DFT results

the intermediate in the aqueous oxidation of the Si-Sn bond of SiH2(OH)-SnH3 (a cluster model of SiGeSn) by HO2⁻, 3 further explicit waters, etchant at 1 mol/L, multistep oxidation; at this point: adduct by ωB97M-V/SMD//B3LYP-D4 => Si-Sn Wiberg bond order (bond to the leaving group) 0.45, intrinsic atomic orbital partial charge on the central silicon atom 1.17 e, leaving Sn atom charge (IAO) 0.04 e